First-principles data

Formula, Space group, Case, Functional, r2SCAN+U energy of the lowest unoccupied 4f state [eV]
MnCeCl6, "P4_2nm, no. 102", "U: 5, valence: 4", "r²SCAN+U, with Ce⁴⁺ and U = 5 eV", 1.2